DFT results

- SrHN (I4mm), (110) surface, 15.9 Å film: HSE06 ionization potential 2.89 eV
- ordered Hf₀.₅Ti₀.₅PtSe₄ (C2), 2D form, N = 2 layers: r2SCAN+D3(BJ) (remark: doubtful: the cells may differ in a second way, such as a distortion that only some of them made, so their differences needn't come from the stated change) ionization potential 5.74 eV
- BaCa2P2 (P-3m1), (10-11) surface, 3.6 Å film: r2SCAN+D3(BJ)-ATM+SOC ionization potential 3.30 eV
- La2PdNiSb2 (P-6m2), (11-20) surface, 4.5 Å film: r²SCAN ionization potential 3.98 eV
- ordered Hg₀.₅Zn₀.₅S (Pna2₁), (010) surface plane, 15.9 Å thick: PBEsol ionization potential 5.78 eV
- Si₂C (I4₁/amd), (110) surface plane, 4.6 Å thick: HSE03 ionization potential 5.47 eV
- Y₂Ge₃N₄O₃, (100)-cut slab, around 8 Å in thickness, indices relative to the ordered structure's axes, outermost N exchanged for Sb: PBEsol ionization potential 4.08 eV
- Sc2Ag2SnS6 (C2/m), (010) surface, 16.7 Å film: PBEsol ionization potential 5.03 eV
- MoGeO₄ (I4₁md), (110) surface plane, 6.8 Å thick: PBEsol ionization potential 5.63 eV
- ordered MoS₀.₅SeTe₀.₅, Sb replacing Te (Sb_Te) in a sheet, doped with 25% antimony: TASK (remark: doubtful) ionization potential 5.29 eV
- YWN₃ (C2/c), (001) surface plane, 11.6 Å thick: HSE06 ionization potential 6.23 eV
- ZrSnS4 (P21), (100) surface, 6.2 Å film: PBEsol ionization potential 6.61 eV
- SnGe₄Si (Cm), (010) surface plane, 4.1 Å slab, dangling bonds saturated with H: HSE12s ionization potential 5.31 eV
- Sr₂Bi₂O₂S₃ (C2/m), (010) surface plane, 7.9 Å thick: PBEsol ionization potential 4.64 eV
- KSnFBr₂ (P2₁/m), 2D form, 1 layer thick: LDA ionization potential 6.13 eV
- In₅NP₄ (R3m), (112̄0) surface plane, 4.0 Å thick: r2SCAN+D3(BJ)-ATM ionization potential 5.66 eV
- ScTeI, S replacing Te (S_Te) in a sheet, substitution level 1/12: r2SCAN+rVV10 (remark: doubtful) ionization potential 5.57 eV
- CuIn2PSe2 (I-4m2), (100) surface, 8.2 Å film: r²SCAN ionization potential 4.68 eV
- In2O3 (C2/m), (001) surface, 6.6 Å film: LDA ionization potential 6.89 eV [experimental value: In2O3 (Ia-3): ionisation energy 8.15 eV]
- scheelite-type NaReO₄, (001) surface plane, 8.7 Å thick: HSE06@PBE ionization potential 9.27 eV
- Tl2MnSnTe4 (I-42m), (100) surface, 8.4 Å film: r²SCAN (remark: not the ground state) ionization potential 5.50 eV
- RbNa₂Bi (Pmmn), (100) surface plane, 10.9 Å thick: r²SCAN ionization potential 3.25 eV
- RbKSe₅ (Cm), (010) surface plane, 21.0 Å thick: PBEsol ionization potential 4.43 eV
- SiGe₂N₄ (P2₁/m), (010) surface plane, 4.5 Å thick: SCAN ionization potential 6.22 eV